{"formula": "glassy InGaZnO4", "case": "O atom (bonded to 1 In, 2 Ga and 1 Zn; 2.59 Å from the defect) at interstitial H (charge -1; as a hydroxyl; nearest metals Ga at 2.4 Å, Ga at 2.5 Å, Ga at 2.7 Å, In at 2.8 Å and Ga at 2.9 Å)", "xc": "r2SCAN", "remark": "such values missed their lab check; a learned potential made the glass; it may ionize in a larger cell; metals trap two of the electrons, and in HSE06 such forms are almost never as stable as charge +1", "electric quadrupole coupling constant C_Q of the O-17 nucleus [MHz]": 2.39, "electric field gradient asymmetry parameter": 0.54}
{"formula": "aqueous equilibrium [Ce(H2O)9]⁴⁺ + C2H3O2⁻ ⇌ [Ce(C2H4O2)(OH)(H2O)7]³⁺ + H2O", "case": "ligand, in any protonation state: acetate", "xc": "ωB97M-V/SMD//B3LYP-D4 with no outer waters", "remark": "this method missed its lab check; the method's mean absolute error on like measurements is 8.1 log units", "log10 of the complex formation constant at 25 °C": 15.0, "standard molar Gibbs energy of reaction at 25 °C [kJ mol⁻¹]": -85.6}
{"formula": "Si(110):Cl", "case": "reaction SiH4(g) + Cl* → H* + SiH3Cl(g) (exchange with a surface group; the two bonds swap partners) at a surface Si atom, 1.25 nm² surface cell", "xc": "ωB97M-V//r2SCAN+rVV10", "remark": "not checked against measurements; includes the strain of a crowded layer", "activation energy from the adsorbed state [eV]": 2.38, "transition-state energy relative to the separated reactants [eV]": 2.19, "E_a,rev (from adsorbed products) [eV]": 2.91, "maximum uphill energy along the full pathway through desorption, from any state to any later one [eV]": 2.38}
{"formula": "Cr–Sr pair (neutral atoms, isolated)", "case": "lowest-energy spin-unrestricted solution found", "xc": "scalar-relativistic Hartree-Fock", "remark": "unlike r2SCAN's", "number of unpaired electrons (n_α − n_β) at r = 0.5 Å": 2, "number of unpaired electrons (n_α − n_β) at r = 1.2 Å": 2, "number of unpaired electrons (n_α − n_β) at r = 1.3 Å": 4, "number of unpaired electrons (n_α − n_β) at r = 1.4 Å": 4, "number of unpaired electrons (n_α − n_β) at r = 1.5 Å": 4, "number of unpaired electrons (n_α − n_β) at r = 1.6 Å": 6}
{"formula": "the reaction SiBrCl3* → SiBrCl2* + Cl* on Si-terminated TiSi(210) (axes b < c < a)", "xc": "harmonic transition-state theory on rev-vdW-DF2", "remark": "this method missed its lab check on barriers", "decadic logarithm of the forward rate coefficient in s⁻¹ at 200 °C": 8.2, "decadic logarithm of the forward rate coefficient in s⁻¹ at 300 °C": 8.9, "decadic logarithm of the forward rate coefficient in s⁻¹ at 400 °C": 9.4, "log10 of the reverse rate constant in s⁻¹ at 300 °C, per site at unit coverages": -7.2, "log10 of the reaction probability per incident gas molecule at 300 °C": -2.2}
{"formula": "amorphous Al2O3 film surface with an areal OH density of 7.2/nm²", "case": "reaction O-H* + Mo(MeCp)(CO)2(NO) → O-Mo(CO)2(NO)* + MeCpH (Mo(MeCp)(CO)2(NO) = dicarbonyl(methylcyclopentadienyl)(nitrosyl)molybdenum) at a full inhibitor layer of acetic acid (bound by AcOH + OH* → C2H3O2* + H2O; 5.4 per nm²), less one molecule per cell,, 1.11 nm² supercell", "xc": "HSE06-D3(BJ)//r2SCAN+rVV10", "remark": "not checked against measurements; a higher saddle may lie on the way; an unconfirmed saddle; one patch of a glass that a learned potential made; the reference layer relaxed to a lower form; the slab has a lower form", "transition-state energy relative to the separated reactants [eV]": 2.15, "activation barrier from the adsorbed state [eV]": 3.12, "ΔE‡ shift of the TS level by the inhibitor (inhibited − uninhibited, best site on each) [eV]": 1.95}
{"formula": "tetragonal (P42/nmc) HfO2 with Gd on 6.25% of the cation sites and compensating vacancies on 1.56% of the O sites", "case": "clamped to the polar phase's (001) plane at +3% biaxial strain, in its own lowest orientation, one quasi-random Hf30Gd2O63 cell", "xc": "r2SCAN+rVV10", "remark": "the tetragonal cell is distorted, and is tetragonal only on average", "ECN of Gd": 7.5, "average bond length l_av of Gd [Å]": 2.368, "ECN of Hf": 6.1, "average bond length l_av of Hf [Å]": 2.114, "ECN of O": 3.1, "average bond length l_av of O [Å]": 2.124}
{"formula": "cubic molybdenum", "sg": "Im-3m, #229", "case": "N–vacancy complex, equilibrated vacancies, P_NH3 = P_H2 = 1 bar, provided no compound phase forms", "xc": "r2SCAN", "remark": "not checked against measurements", "log10 of the equilibrium concentration of dissolved N in atoms per host atom at 100 °C": -29.7, "log10 of the equilibrium concentration of dissolved N in atoms per host atom at 400 °C": -15.5, "log10 of the equilibrium concentration of dissolved N in atoms per host atom at 800 °C": -8.8}
{"formula": "gaseous RuO2Br⁺", "case": "triplet, cation of: bromodioxoruthenium", "xc": "ωB97X-D3(BJ)", "remark": "a ground state's spin is unsure", "harmonic frequency 1 of 6 (lowest to highest) [1/cm]": 89, "harmonic frequency 2 of 6 (lowest to highest) [1/cm]": 149, "harmonic frequency 3 of 6 (lowest to highest) [1/cm]": 282, "harmonic frequency 4 of 6 (lowest to highest) [1/cm]": 361, "harmonic frequency 5 of 6 (lowest to highest) [1/cm]": 995, "harmonic frequency 6 of 6 (lowest to highest) [1/cm]": 1102}
{"formula": "amorphous In-Ga-Zn oxide (In:Ga:Zn = 2:2:1)", "case": "O atom (bonded to 1 In, 2 Ga and 1 Zn; 3.29 Å from the defect) at interstitial H (charge -1; as H on metal; nearest metals Zn at 1.6 Å, In at 2.0 Å, In at 3.3 Å, Ga at 3.4 Å and In at 3.6 Å)", "xc": "r2SCAN", "remark": "not checked against measurements; a learned potential made the glass; usually not the lowest form at this charge; includes a lasting rearrangement of the glass; without the cell's charged background, about 0.2 eV higher per unit of positive charge; with the core hole its sign may differ", "initial-state contribution to the O 1s binding energy shift from the average over O atoms in the defect-free film [eV]": -0.43, "initial-state O 1s core-level binding energy shift relative to the same atom in the defect-free structure [eV]": -0.02}
{"formula": "substitutional In at the Ni site 0.3 Å below the Ni/Si-terminated NiSi(111) surface", "case": "lattice parameters b < a < c, In moves off the lattice site on relaxation", "xc": "rev-vdW-DF2", "remark": "metastable, as the impurity lies lower away from the site", "signed vertical distance of In above the clean slab's top atoms [Å]": 1.04, "distance of In from the ideal lattice position [Å]": 1.36, "In–Si nearest-neighbour distance [Å]": 2.66, "In–Ni nearest-neighbour distance [Å]": 3.02, "Bader charge on In [e]": 0.33, "largest atomic displacement in the host lattice [Å]": 0.42}
{"formula": "SiMe4 adsorbed on bare β-Ga2O3(010)", "case": "molecular adsorption, coverage 0.73 nm⁻²", "xc": "ωB97M-V//r2SCAN+rVV10", "remark": "not checked against measurements; the surface is metastable, as it has a lower form", "binding energy to the surface (negative if bound) [eV]": -0.89}
{"formula": "interstitial H in a non-crystalline In-Ga-Zn mixed oxide (In:Ga:Zn = 2:1:3 by moles of metal)", "case": "charge: -1, H–In bond: 1.73 Å, nearest O to H: 2.32 Å", "xc": "r2SCAN", "remark": "a learned potential made the glass; this method's wavenumbers just missed their lab check", "highest harmonic wavenumber of H [1/cm]": 1714, "Bader charge of H [e]": -0.34}
{"formula": "the aqueous cleavage of the Si-N bond of Si(OH)3-NH2 (a cluster model of silicon nitride) by HF2⁻ with NH4⁺", "case": "3 further explicit waters, etchant at 1 mol/L, its parts already together, associative path", "xc": "ωB97M-V/SMD//B3LYP-D4", "remark": "this method missed its lab check", "ΔE_elec of the reactant complex vs. separated reactants [kJ mol⁻¹]": -69.4, "ΔE_elec of TS1 (Si-F formation) vs. separated reactants [kJ mol⁻¹]": -53.5, "E_elec rel. to isolated reactants (INT, adduct) [kJ mol⁻¹]": -118.1, "ΔE(TS2, Si–N cleavage) relative to separated reactants [kJ mol⁻¹]": -83.4, "ΔE_elec of the product complex vs. separated reactants [kJ mol⁻¹]": -111.2}
{"formula": "rutile TiO2 codoped with 1 In_Ti and 1 Cl_O per 8 f.u.", "case": "most stable configuration found, cell and ions fully relaxed, Cm symmetry", "xc": "r2SCAN+rVV10", "remark": "not checked against measurements", "O-projected weight of the valence band edge": 0.93, "Cl-projected weight of the valence band edge": 0.06, "fraction of Ti character at the bottom of the conduction band": 0.92, "fraction of O character at the bottom of the conduction band": 0.06}
{"formula": "non-crystalline In–Ga–Zn oxide with [In]:[Ga]:[Zn] = 1:1:4", "case": "O atom (bonded to 1 In and 3 Zn; 3.32 Å from the defect) at interstitial H (charge -1; as a hydroxyl; nearest metals Zn at 2.3 Å, In at 2.6 Å, Ga at 2.7 Å, In at 2.8 Å and Ga at 2.8 Å)", "xc": "HSE06 on r2SCAN geometries", "remark": "such values missed their lab check; a learned potential made the glass; it may ionize in a larger cell; metals trap two of the electrons, and in HSE06 such forms are almost never as stable as charge +1", "electric quadrupole coupling constant C_Q of the O-17 nucleus [MHz]": -2.89}